Computed values

| formula | space group | system | theory | remark | result |
|---|---|---|---|---|---|
| In₂Al₂N₃As | Pm, #6 | (001)-plane biaxial strain: -3% | BLYP | - | density of states within about 0.2 eV of the Fermi level 0.209 states/eV per atom; energy relative to the unstrained cell 16.08 meV/atom; mean in-plane stress, positive in tension -5.170 GPa |
| PtNiSe4 | P2/m | on the lattice of PtNiS4 | OFR2 | - | density of states within about 0.2 eV of the Fermi level 0.467 states/eV per atom |
| SnAuAgIn | I-4m2 | - | HISS | - | density of states within about 0.2 eV of the Fermi level 0.298 states/eV per atom |
| MgNbCu₄ | F4̄3m, #216 | - | PBEsol+SOC | - | density of states within about 0.2 eV of the Fermi level 0.820 states/eV per atom |
| NbCoSi | P6̄2m, #189 | - | HSE | doubtful: the average over energy may be far from the value at the Fermi level itself, and can even change the other way | density of states within about 0.2 eV of the Fermi level 0.437 states/eV per atom |
| CoAg₇ | I4/mmm, #139 | lattice parameters set to CoPd₇ values | optB86b-vdW | - | density of states within about 0.2 eV of the Fermi level 0.590 states/eV per atom; spin polarisation near the Fermi level -53.97 %; largest spin moment on one atom 1.454 μB |
| Zr₄GaO₂S | P6̄m2, #187 | lattice parameters set to Zr₄GaN₂S values | HSE | - | density of states within about 0.2 eV of the Fermi level 0.593 states/eV per atom |
| PtAlO₄ | Cmmm, #65 | - | rSCAN | - | density of states within about 0.2 eV of the Fermi level 0.417 states/eV per atom |
| MgAgAl₄ | C2/m, #12 | - | WC | - | density of states within about 0.2 eV of the Fermi level 0.370 states/eV per atom |
| Ti₃Cu₄Sn₂ | P6̄2m, #189 | - | LDA | - | density of states within about 0.2 eV of the Fermi level 0.570 states/eV per atom |
| Ti₃Nb₃Si₄ | Amm2, #38 | - | optB86b-vdW | - | density of states within about 0.2 eV of the Fermi level 0.400 states/eV per atom |
| Nb₂CSi | P6₃/mmc, #194 | - | mBEEF | - | density of states within about 0.2 eV of the Fermi level 0.322 states/eV per atom |
| TiIrAl | P6̄2m, #189 | - | LDA | - | density of states within about 0.2 eV of the Fermi level 0.447 states/eV per atom |
| Ir2RhCu | P4mm | - | MS1 | - | density of states within about 0.2 eV of the Fermi level 0.680 states/eV per atom; mean Fermi velocity 5.115 10⁵ m/s |
| Ta₃W₂Co | P4/mmm, #123 | - | GGA-PBEsol | - | density of states within about 0.2 eV of the Fermi level 0.844 states/eV per atom; shear modulus (Hill average) 80.66 GPa; Young's modulus (Hill average) 218.8 GPa; elastic constant C11 376.6 GPa; elastic constant C12 217.4 GPa; elastic constant C13 173.0 GPa |
| Mg₃AuGa₃Ge₂ | P6̄2m, #189 | - | r²SCAN+SOC | - | density of states within about 0.2 eV of the Fermi level 0.233 states/eV per atom |